Calculated properties

The Al_Ga–Oᵢ complex in InGaZnO₄ in No. 10 (Ga and Zn ordered in rows, charge +2, C1 symmetry, atom: the defect's Al, with 5 O as neighbours) was studied in r2SCAN, where its largest eigenvalue of the on-site force-constant matrix (all other atoms held fixed) equals 31.2 eV/Å², its second-largest eigenvalue of the single-atom Hessian (all other atoms frozen) equals 22.2 eV/Å² and its on-site force constant along the softest direction (all other atoms fixed) equals 18.8 eV/Å².
Within r2SCAN+rVV10//rev-vdW-DF2, splitting of chemisorbed RuCl₂(CO)₂ into adsorbed RuCl(CO)₂ and a chlorine adatom on Al-terminated RuAl(100) (remark: the same calculation in rev-vdW-DF2 missed its lab check; the barrier may be too low, as DFT didn't follow the whole path) is found to have an activation energy (Ea) relative to the adsorbed reactant state of 0.37 eV.
Within r2SCAN (VASP), Sb substituting for In at the (111) coherent twin boundary in InP in No. 216 (rotation twin boundary, defect charge 0, with respect to the same defect in the bulk) (remark: not checked against measurements) is found to have a relative defect energy ΔE at a hexagonal (h) site 1.3 Å from the fault mid-plane towards the anion-polar face of -0.029 eV, a relative energy of the site with local cubic stacking 2.1 Å from the fault midplane on the cation-face side of -0.076 eV, a segregation energy E_seg (negative if favorable) in locally cubic stacking, 4.7 Å from the fault center on the anion-face side of -0.002 eV and a relative energy of the site with local cubic stacking 5.6 Å from the fault midplane on the cation-face side of 0.000 eV.
Within rev-vdW-DF2 with spin-orbit coupling, an antiparallel bilayer of WS2 on MoS2 in AbA BaB stacking (sites lettered from the bottom, anions in capitals, strained to a common lattice, doped by two symmetric gates, carriers at 300 K, atoms held fixed) (remark: not checked against measurements) is found to have a fraction of free carriers localised on layer 1 from the bottom at an electron concentration of 0.3×10¹³ cm⁻² of 0.81, a fraction of free carriers localised on layer 2 from the bottom at an electron concentration of 0.3×10¹³ cm⁻² of 0.19, a fraction of free carriers localised on layer 1 from the bottom at an electron concentration of 1×10¹³ cm⁻² of 0.75, a fraction of free carriers localised on layer 2 from the bottom at an electron concentration of 1×10¹³ cm⁻² of 0.25, a fraction of free carriers localised on layer 1 from the bottom at an electron concentration of 3×10¹³ cm⁻² of 0.67 and a fraction of free carriers localised on layer 2 from the bottom at an electron concentration of 3×10¹³ cm⁻² of 0.33.